Computed values

[transition-state theory on rev-vdW-DF2//r²SCAN+rVV10] W(110) with a (2×1) overlayer of 0.5 ML O in threefold hollow sites, MoO2Cl2 adsorbed, surface cell area 1.13 nm² (remark: not checked against measurements; a bond of the adsorbed molecule is much longer than in the gas): Arrhenius activation energy of molecular desorption at 250 °C = 1.98 eV, lg(k_des/s⁻¹), molecular desorption, T = 150 °C = -4.8, lg(k_des/s⁻¹), molecular desorption, T = 250 °C = -0.3, lg(k_des/s⁻¹), molecular desorption, T = 350 °C = 2.8, lg(k_des/s⁻¹), molecular desorption, T = 450 °C = 4.9
[transition-state theory on r²SCAN+rVV10] Si(100)(2×1) saturated with one OH/H pair per dimer (all OH on one side of the row), reaction Ru(dmbd)(CO)3 → Ru(dmbd)(CO)2* + CO (Ru(dmbd)(CO)3 = tricarbonyl(2,3-dimethylbutadiene)ruthenium), supercell area 1.18 nm², p_gas = 10 Pa (remark: not checked against measurements; with estimated vibrations): Arrhenius activation energy for desorption of the gaseous product at 250 °C = 0.09 eV, log₁₀ of the Arrhenius prefactor for desorption of the gaseous reaction product, in s⁻¹, at 250 °C = 13.3, log10 of the rate coefficient for desorption of the gaseous product in s⁻¹ at 250 °C = 12.4
[transition-state theory on HSE06-D3(BJ)//r²SCAN+rVV10] non-crystalline HfO2 with 6.7 surface OH groups per square nanometer, reaction [C5H13O2Si]* + MoCl5 → Cl* + [C5H13O2Si]MoCl4* at a full inhibitor layer of trimethoxy(propyl)silane (bound by Si(nPr)(OMe)3 + H* → SiC5H13O2* + CH4O; 2.5 per nm²), supercell area 1.19 nm², p_gas = 10 Pa (remark: not checked against measurements; an unconfirmed saddle; its electronic state is in doubt; one patch of a glass that a learned potential made; the product can fall back, so it assumes a further step that takes 1 s; with estimated vibrations): common logarithm of the net per-site reaction rate in s⁻¹ at 250 °C, competition from other reactions ignored = -17.3, common logarithm of the net per-site reaction rate in s⁻¹ at 400 °C, competition from other reactions ignored = -16.5, common logarithm of the net per-site reaction rate in s⁻¹ at 550 °C, competition from other reactions ignored = -15.9
[transition-state theory on rev-vdW-DF2//r²SCAN+rVV10] clean Rh(111), MoCl5 adsorbed on a full inhibitor layer of aniline (bound by aniline → C6H6N* + ½ H2; 3.0 per nm²), less one molecule per cell,, surface cell area 0.99 nm² (remark: not checked against measurements; its electronic state is in doubt; r2SCAN+rVV10's magnetism here may be an artefact; with estimated vibrations): Arrhenius activation energy of molecular desorption at 400 °C = 2.41 eV, lg(k_des/s⁻¹), molecular desorption, T = 250 °C = -4.9, lg(k_des/s⁻¹), molecular desorption, T = 400 °C = 0.3, lg(k_des/s⁻¹), molecular desorption, T = 550 °C = 3.6